Calculated properties

Ge dangling bond bonded to two Si atoms and one Ge atom near the interface between SiO2 and fully relaxed Si0.5Ge0.5(001), 0.5 Å into the Si0.5Ge0.5 from interface 2, total charge +1, reaction: Ge-H + H in a bond of the channel → bare Ge + H2 | r2SCAN (remark: one path at one site in one model; the same calculation in HSE06 missed its lab check) | reverse barrier: 0.57 eV